PBEsol+DMFT gives Co2Ni2GeSi (P4mm) a highest long-lived on-site d-electron moment in the paramagnetic (PM) phase of 0.414 μ_B, a largest instantaneous d-shell magnetic moment of 1.412 μ_B and a quasiparticle mass enhancement 1/Z of 1.575.
SevenNet-l3i5 (machine-learned potential) predicts that monoclinic YAcRb2Te4 (P2/m) has an incompressibility of 22 GPa.
hybrid DFT (HSE06) predicts that tetragonal Lu2BaAs2 (I4/mmm) has a calculated VBM–CBM gap of 0.00 eV.
PET-OMat-S (machine-learned potential) predicts that W3NbC4 (P-6m2) has an average volume per atom of 10.8 Å^3/atom.
DFT-PBEsol gives Cs2Sn2Te5S (P1) (remark: doubtful) a static dielectric constant ε0 of 17.0.
DFT (r2SCAN) gives rhombohedral Ga2InBAs4 (R3m) (biaxially strained by -1.6% in the (0001) plane) (remark: without LO-TO splitting) a top zone-centre optical mode of 629 cm-1.
PET-OMat-S (machine-learned potential) predicts that hexagonal AlRuHf4C2 (P-6m2) has an average volume per atom of 16.0 Å^3/atom.
DFT-PBEsol predicts that NiPt2Au9 (C2/m) has a mass density of 19.04 g/cm³, a mean nearest-neighbor separation of 2.780 angstrom, a cell parameter a of 4.916 angstrom, a unit-cell edge length b of 8.513 angstrom, a c of 9.399 angstrom and a conventional unit-cell parameter β of 99.90 deg.